First-principles data

## amorphous oxide of Ga and Zn in the atomic ratio 1:5, Zn atom (bonded to 4 O at 1.98 to 2.05 Å), undefected host, quenched structure no. 7
HSE06 on r2SCAN geometries results
remark: such values missed their lab check; a learned potential made the glass
quadrupole coupling C_Q of ⁶⁷Zn: -16.8 MHz

## amorphous oxide of Ga and Zn in the atomic ratio 1:2, Zn atom (bonded to 4 O; 2.67 Å from the defect) at interstitial H (charge -1; as a hydroxyl; nearest metals Ga at 2.5 Å, Zn at 2.6 Å, Ga at 2.7 Å, Zn at 2.7 Å and Zn at 2.7 Å)
LAK on r2SCAN geometries results
remark: such values missed their lab check; a learned potential made the glass; metals trap two of the electrons, and in HSE06 such forms are almost never as stable as charge +1
quadrupole coupling C_Q of ⁶⁷Zn: 26.6 MHz

## amorphous oxide of In and Zn in the atomic ratio 1:5, Zn atom (with a share of the trapped electrons; neighbours O at 1.94 and 2.06 Å; nearest metal Zn at 2.43 Å; 2.04 Å from the defect) at interstitial H (charge -1; as a hydroxyl; nearest metals Zn at 2.0 Å, Zn at 2.3 Å, Zn at 2.5 Å, Zn at 2.5 Å and Zn at 2.8 Å)
LAK on r2SCAN geometries results
remark: such values missed their lab check; a learned potential made the glass; it may ionize in a larger cell; metals trap two of the electrons, and in HSE06 such forms are almost never as stable as charge +1
quadrupole coupling C_Q of ⁶⁷Zn: 41.5 MHz
field-gradient asymmetry η: 0.82

## amorphous oxide of In and Zn in the atomic ratio 1:2, Zn atom (bonded to 6 O at 2.00 to 2.36 Å), undefected host, quenched structure no. 3
HSE06 on r2SCAN geometries results
remark: such values missed their lab check; a learned potential made the glass; the sign means little, as η is near 1
quadrupole coupling C_Q of ⁶⁷Zn: 10.3 MHz

## non-crystalline In–Ga–Zn oxide with [In]:[Ga]:[Zn] = 2:1:3, Zn atom (bonded to 4 O; 3.69 Å from the defect) at interstitial H (charge -1; as a hydroxyl; nearest metals Zn at 2.5 Å, Zn at 2.6 Å, Zn at 2.6 Å, Ga at 2.7 Å and In at 2.7 Å)
r2SCAN meta-GGA results
remark: such values missed their lab check; a learned potential made the glass; it may ionize in a larger cell; metals trap two of the electrons, and in HSE06 such forms are almost never as stable as charge +1
quadrupole coupling C_Q of ⁶⁷Zn: 12.5 MHz
field-gradient asymmetry η: 0.88